Calculated properties

With r2SCAN, with independent particles, we obtain for the calcium indium oxide Ca9In3O2 in P-3m1, no. 164 an imaginary part of the film's refractive index at 365 nm of 1.73 and a film n at 365 nm of 1.56.

With r2SCAN, with independent particles, we obtain for Zr6ReOs2 in I4/mcm an imaginary part of the film's refractive index at 365 nm of 2.91 and a film n at 365 nm of 2.86.

With r2SCAN, with independent particles, we obtain for the tantalum tungsten oxide Ta3WO in P4/mmm, no. 123 an imaginary part of the film's refractive index at 365 nm of 2.95 and a film n at 365 nm of 2.76.

Calculations on the yttrium aluminum germanide Y2AlGe2 in Immm, no. 71 with r2SCAN, with independent particles yield an imaginary part of the film's refractive index at 365 nm of 2.62 and a film n at 365 nm of 2.74.

Calculations on half-Heusler ScAuSn with r2SCAN with the gap of HSE06, with independent particles yield an imaginary part of the film's refractive index at 365 nm of 2.61 and a film n at 365 nm of 3.00.

With r2SCAN, with independent particles, we obtain for intermetallic ScTaOs2 in Fm-3m, no. 225 an imaginary part of the film's refractive index at 365 nm of 3.60 and a film n at 365 nm of 3.78.

With r2SCAN with the gap of HSE06, with independent particles, we obtain for LiGaAlSiSb in R3m, no. 160 an imaginary part of the film's refractive index at 365 nm of 2.28 and a film n at 365 nm of 4.74.

Calculations on Ti2O2Te in I4/mmm, no. 139 with r2SCAN+U with the gap of HSE06, with independent particles yield an imaginary part of the film's refractive index at 365 nm of 1.55 and a film n at 365 nm of 3.54.